Simulation summary

Compound, Symmetry, System, Functional, Remark, Mean electron mass [m_e]
InYAl2N4 (indium yttrium aluminum nitride), P-42m, under biaxial strain of +1% in the (110) plane, PBE, -, 0.21
Hf3N2O3, Cmcm, "-2.25% strain along [100], no Poisson relaxation", PBEsol, -, 0.82
SrCaTi2O6 (strontium calcium titanium oxide), P4/mmm, with the lattice vectors of SrCaHf2O6, PBEsol, doubtful, 0.63
MgScGaO4 (magnesium scandium gallium oxide), R3m, uniaxial strain ε = +4.5% along [0001], PBE, -, 0.40
Hf2Sn2S7Se, Cm, -, r2SCAN, -, 0.27
In2GaAlO6 (indium gallium aluminum oxide), Cm, under biaxial strain of -3.6% in the (100) plane, mBJ, -, 0.37
YBiAl2O6, P-3m1, -, r2SCAN, -, 0.46
Mo2SSe2Te, P3m1, +1.5% biaxial strain in the (0001) plane, rSCAN, doubtful, 0.64
magnesium metasilicate perovskite, -, uniaxial strain ε = +1.5% along [100], LDA, -, 0.44
zinc chloride (ZnCl2), Ibam, -, PBEsol, -, 0.44
Al2SeS, P3m1, under biaxial strain of +3% in the (0001) plane, PBE+D3(BJ), -, 0.48
BaHgO2 (barium mercury oxide), R-3m, uniaxial strain ε = +0.8% along [1-100], PBE, -, 0.58